Computed values

Formula, Symmetry, System, Theory, Volume [Å³/atom]
Ga4AlP3As2, No. 160, "(10-10) biaxial strain, ε = -1.5%", MACE-MPA-0+D3(BJ) (machine-learned potential), 20.8
YRu2GeP, I4mm, -, SOGGA, 16.1